* bare α-quartz SiO2(0001), closed by siloxane bridges, etch step (*O)4Si + HF(g) → (*O)3SiF + *OH (HF breaking the Si-O back bond), cell area 1.44 nm²: transition-state theory on rev-vdW-DF2//r²SCAN+rVV10 (remark: r2SCAN+rVV10 missed its lab check on barriers; a higher saddle may lie on the way) base-10 logarithm of the forward rate per unoccupied site in s⁻¹, from the gas at 1 Torr, 25 °C -25.2, base-10 logarithm of the forward rate per unoccupied site in s⁻¹, from the gas at 1 Torr, 250 °C -13.5, base-10 logarithm of the forward rate per unoccupied site in s⁻¹, from the gas at 1 Torr, 600 °C -7.2, log10 of the first-order rate constant in s⁻¹ for reaction of the adsorbed reactant at 25 °C -19.2, log10 of the first-order rate constant in s⁻¹ for reaction of the adsorbed reactant at 250 °C -6.3
* a-InGaZnO₄ model prepared by cooling at 270 K/ps, In atom (bonded to 6 O; 2.92 Å from the defect) at an O vacancy holding two H (charge 0; as two H on metals; the missing O was bonded to 2 In and 1 Ga; nearest metals Ga at 1.8 Å, In at 2.3 Å, Zn at 2.8 Å, In at 2.9 Å and Zn at 3.5 Å): DFT (r2SCAN) (remark: not checked against measurements; a learned potential made the glass; includes a lasting rearrangement of the glass; with the core hole its sign may differ) ΔEB(In 1s, initial state) with respect to the pristine-film In average 0.01 eV, defect-induced initial-state shift in the In 1s binding energy of the same atom -0.06 eV